DFT results

Task: estimate the r2SCAN result for an O atom (bonded to 1 In and 3 Zn at 1.96 to 2.17 Å) in amorphous In-Zn oxide (In:Zn = 1:2) (defect-free, quenched sample 6) (remark: such values missed their lab check; a learned potential made the glass).
Answer: electric quadrupole coupling constant C_Q of the O-17 nucleus -1.18 MHz and η (EFG) 0.47

Task: estimate the HSE06 on r2SCAN geometries result for an In atom (bonded to 6 O at 2.07 to 2.38 Å) in amorphous oxide with a metal composition of In:Ga:Zn = 1:2:1 (defect-free, quenched sample 6) (remark: such values missed their lab check, which had only other elements; a learned potential made the glass).
Answer: C_Q(¹¹⁵In) -228 MHz

Q: What does optB88-vdW on rev-vdW-DF2 geometries give for an ordered monolayer of the sulfonic acid C18H38O3S (R-SO3H → RSO3* + ½ H2, R = octadecyl) on unfunctionalized NiAl(110) (3.46 molecules per nm², 2 per cell) (remark: not checked against measurements; noisy by about 0.05 eV)?
A: The substrate workfunction (WF) before SAM deposition is 4.89 eV.

Q: What does r2SCAN give for a silicon dangling bond back-bonded to three silicon atoms near the interface of Al2O3 with Si(001) (0.5 Å into the Si from interface 2, the lower (001) face of Si against Al2O3, total charge 0, reaction: among the atoms of Si• + HCl, a step that breaks O-H) (remark: one path at one site in one model; a more direct path may be much lower; the start was held apart, and is no minimum; more than one step, with one saddle converged; the path dips below its end; the start differs between HSE06 and r2SCAN; only H's modes are counted; not checked against measurements)?
A: The ZPE correction to E_a,fwd with ordinary hydrogen (protium) is -0.133 eV, the change in forward barrier height due to zero-point energy, deuterated is -0.094 eV, the ZPE correction to the reverse activation energy (H) is 0.101 eV, the zero-point energy correction to the reverse barrier for deuterium is 0.071 eV, the reaction ZPE change, products minus reactants, with ¹H is -0.234 eV and the ΔE_ZPE (reaction, D) is -0.165 eV.

Task: estimate the r2SCAN result for a Ga atom (bonded to 5 O; to 4 O without the defect; 2.65 Å from the defect) at interstitial H (charge -1; as a hydroxyl; nearest metals Ga at 2.4 Å, Ga at 2.4 Å, Ga at 2.6 Å, Ga at 2.9 Å and Ga at 3.0 Å) in amorphous Ga-Zn oxide (Ga:Zn = 2:1) (remark: such values missed their lab check; a learned potential made the glass; metals trap two of the electrons; includes a lasting rearrangement of the glass; the sign means little, as η is near 1).
Answer: ⁷¹Ga quadrupolar coupling constant C_Q -5.5 MHz and η (EFG) 0.93

Task: estimate the transition-state theory on r2SCAN+rVV10 result for one adsorbed Zn atom on an Au(111) substrate (remark: this method missed its lab check on barriers).
Answer: single-path hopping rate in the most favorable direction at 25 °C 4.5e+10 s⁻¹ and single-path hopping rate in the most favorable direction at 100 °C 9.7e+10 s⁻¹

Task: estimate the ωB97X-D3(BJ) result for the protolytic cleavage of a ligand from IrCl3 by (CH3)3CNH2 yielding Ir((CH3)3CNH)Cl2 and HCl in the gas phase.
Answer: new Ir–N bond length in the first product 1.78 angstrom, Mayer bond order of the first product's new iridium–nitrogen bond 1.48, first product's Hirshfeld charge on iridium 0.16 e, newly formed H–Cl bond distance in product 2 1.28 angstrom and Mayer's bond order for the new hydrogen-chlorine bond in the second-listed product 0.99

Task: estimate the rev-vdW-DF2//r2SCAN+rVV10 result for the reaction OH* → O* + H* (ligand's decomposition on a metal; following H2O → OH* + H) on bare Ta(110) surface (1.23 nm² cell) (remark: not checked against measurements).
Answer: activation energy 0.69 eV and reverse barrier 2.18 eV